Computed values

HSE06+D3 gives C₁₇H₂₂B₁₀ (space group P1̄) (under 1 GPa pressure) a calculated Eg (direct) of 2.794 eV.